Computed values

Ir₂PbSn₃Ge₂ (P2₁); r2SCAN; density: 10.61 g/cm³; energy above competing phases: 125 meV/atom; cohesive energy: 4.42 eV/atom; states at Fermi level: 0.49 per eV per atom
NaSbTeO6 (P-31c); r2SCAN; density: 5.06 g/cm³; energy above competing phases: -51 meV/atom; cohesive energy: 4.01 eV/atom
Pd₄HgSb₁₂ (Im3̄); r2SCAN+rVV10; density: 8.10 g/cm³; energy above competing phases: 11 meV/atom; cohesive energy: 3.28 eV/atom; states at Fermi level: 0.50 per eV per atom
Pd3Ag2Au4 (P31m); r2SCAN; density: 14.75 g/cm³; energy above competing phases: 39 meV/atom; cohesive energy: 3.59 eV/atom; states at Fermi level: 0.38 per eV per atom
V₂Mn₃Co (P4/mmm); r2SCAN; density: 7.13 g/cm³; energy above competing phases: 29 meV/atom; cohesive energy: 4.15 eV/atom; states at Fermi level: 0.45 per eV per atom
HgCdAl₄Te₈ (C2); r2SCAN+rVV10; density: 5.34 g/cm³; energy above competing phases: 14 meV/atom; cohesive energy: 3.12 eV/atom
fluorite-type AuIn₂; MS2; density: 10.14 g/cm³; states at Fermi level: 0.34 per eV per atom; vs experimental value: density = 10.3 g/cm³
SrGeN2 (P21/c); r2SCAN; density: 5.14 g/cm³; energy above competing phases: 30 meV/atom; cohesive energy: 4.52 eV/atom
CaCl₂ (Pa3̄); r2SCAN+rVV10; density: 2.42 g/cm³; energy above competing phases: 19 meV/atom; cohesive energy: 4.39 eV/atom; vs experimental value: CaCl2 (Pnnm): cohesive energy = 4.17 eV per atom (heats of formation); CaCl2 (hydrophilite, Pnnm): density = 2.152 g/cm³ (288 K)
Er₂Sn₂SiTe (Cmcm); r2SCAN; density: 8.06 g/cm³; energy above competing phases: 60 meV/atom; states at Fermi level: 0.41 per eV per atom
Ba₆BiAl(BO₃)₆ (P3̄m1); r2SCAN+rVV10; density: 5.52 g/cm³; energy above competing phases: 53 meV/atom; cohesive energy: 6.30 eV/atom
Cs₂SnF₄ (Pmmn); r2SCAN; density: 3.94 g/cm³; energy above competing phases: 36 meV/atom; cohesive energy: 3.90 eV/atom